Q: What does scalar-relativistic Hartree-Fock give for an isolated pair of neutral Na and Ca atoms (lowest electronic state found, relative to the separate atoms) (remark: not checked against measurements)?
A: The interaction energy ΔE_int at 0.4 Å is 1045.5 eV, the interaction energy ΔE_int at 0.45 Å is 767.6 eV, the interaction energy ΔE_int at 0.5 Å is 562.7 eV, the interaction energy ΔE_int at 0.6 Å is 319.1 eV, the interaction energy ΔE_int at 0.7 Å is 195.8 eV and the interaction energy ΔE_int at 0.8 Å is 129.4 eV.

Task: estimate the scalar-relativistic MP2 result for a pair of neutral F and S atoms in vacuum (lowest electronic state found, relative to the separated-atom limit) (remark: not checked against measurements).
Answer: interaction energy ΔE_int at 0.8 Å 71.40 eV, interaction energy ΔE_int at 0.9 Å 37.46 eV, interaction energy ΔE_int at 1 Å 18.52 eV, interaction energy ΔE_int at 1.1 Å 7.902 eV, interaction energy ΔE_int at 1.2 Å 1.989 eV and interaction energy ΔE_int at 1.3 Å -1.225 eV

Q: What does scalar-relativistic Hartree-Fock give for a pair of neutral Cr and Co atoms in vacuum (lowest electronic state found, relative to the separated-atom limit) (remark: not checked against measurements)?
A: The interaction energy ΔE_int at 1.1 Å is 42.16 eV, the interaction energy ΔE_int at 1.2 Å is 28.73 eV, the interaction energy ΔE_int at 1.3 Å is 20.79 eV, the interaction energy ΔE_int at 1.4 Å is 15.44 eV, the interaction energy ΔE_int at 1.5 Å is 11.55 eV and the interaction energy ΔE_int at 1.6 Å is 8.468 eV.

Q: What does scalar-relativistic MP2 give for an isolated pair of neutral Co and In atoms (lowest electronic state found, relative to the separate atoms) (remark: not checked against measurements; far from CCSD(T), as second order isn't enough)?
A: The interaction energy ΔE_int at 1.5 Å is 15.09 eV and the interaction energy ΔE_int at 1.6 Å is 8.956 eV.

Q: What does scalar-relativistic r2SCAN give for a pair of neutral O and Y atoms in vacuum (lowest electronic state found, relative to the separated-atom limit) (remark: not checked against measurements)?
A: The interaction energy ΔE_int at 1 Å is 38.48 eV, the interaction energy ΔE_int at 1.1 Å is 19.94 eV, the interaction energy ΔE_int at 1.2 Å is 8.801 eV, the interaction energy ΔE_int at 1.3 Å is 1.878 eV, the interaction energy ΔE_int at 1.4 Å is -2.478 eV and the interaction energy ΔE_int at 1.5 Å is -5.148 eV.

Task: estimate the scalar-relativistic MP2 result for an isolated pair of neutral Cl and Cd atoms (lowest electronic state found, relative to the separate atoms) (remark: not checked against measurements).
Answer: interaction energy ΔE_int at 0.3 Å 5770.0 eV, interaction energy ΔE_int at 0.35 Å 3970.0 eV, interaction energy ΔE_int at 0.4 Å 2773.9 eV, interaction energy ΔE_int at 0.5 Å 1482.4 eV, interaction energy ΔE_int at 0.6 Å 868.9 eV and interaction energy ΔE_int at 0.7 Å 522.1 eV

Task: estimate the scalar-relativistic CCSD(T) result for a pair of neutral I and Os atoms in vacuum (lowest electronic state found, relative to the separated-atom limit) (remark: not checked against measurements; lacks spin-orbit coupling, which matters here).
Answer: interaction energy ΔE_int at 1.2 Å 137.8 eV, interaction energy ΔE_int at 1.3 Å 90.13 eV, interaction energy ΔE_int at 1.4 Å 58.35 eV, interaction energy ΔE_int at 1.5 Å 37.30 eV, interaction energy ΔE_int at 1.6 Å 23.50 eV and interaction energy ΔE_int at 1.8 Å 7.890 eV

Q: What does scalar-relativistic CCSD(T) give for a pair of neutral Mn and I atoms in vacuum (lowest electronic state found, relative to the separated-atom limit) (remark: not checked against measurements; less sure, as one determinant describes the pair poorly)?
A: The interaction energy ΔE_int at 1.8 Å is 5.032 eV and the interaction energy ΔE_int at 2 Å is 0.929 eV.